When a molybdenum dopant on a zirconium site in ZrRu<sub>3</sub>C [Pm-3m, cubic] (1 out of 8) is calculated with r2SCAN-L, the density of states within about 0.4 eV of the Fermi level is 0.400 states/eV per atom.
We ran OFR2 on a gallium dopant on a platinum site in L12 Pt<sub>3</sub>Ag (8.33% Ga substitution) and found that its density of states within about 0.4 eV of the Fermi level is 0.810 states/eV per atom.